Computed values

O-site C in α-aluminum oxide (charge state 0, C2 symmetry) was studied in HSE06 at r2SCAN's lattice, where its mean separation of the defect's carbon atom from 2 neighbouring aluminum atoms equals 1.932 Å.